Simulation summary

[ωB97M-V//ωB97X-D3(BJ)] gas-phase reaction Hf(CH3O)3Cp + C6H5OH → Hf(OC6H5)(CH3O)2Cp + CH3OH, second reactant: a molecular model of a phenolic hydroxyl; surface modeled: an oxidised carbon mask, or a resist (remark: not checked against measurements): reaction Gibbs energy ΔrG at 100 °C and 1 bar = -5.1 kJ/mol, reaction Gibbs energy ΔrG at 200 °C and 1 bar = -2.8 kJ/mol, reaction Gibbs energy ΔrG at 300 °C and 1 bar = -0.4 kJ/mol, reaction Gibbs energy ΔrG at 400 °C and 1 bar = 2.0 kJ/mol
[ωB97M-V//ωB97X-D3(BJ)] gas-phase reaction Ru(C2H5)Cp(CO)2 + SiCl(OSiH3)3 → RuCpCl(CO)2 + Si(OSiH3)3(CH2CH3), second reactant: a molecular model of a chloride; surface modeled: silica (remark: not checked against measurements): reaction Gibbs energy ΔrG at 100 °C and 1 bar = -6.2 kJ/mol, reaction Gibbs energy ΔrG at 200 °C and 1 bar = -6.6 kJ/mol, reaction Gibbs energy ΔrG at 300 °C and 1 bar = -7.1 kJ/mol, reaction Gibbs energy ΔrG at 400 °C and 1 bar = -7.7 kJ/mol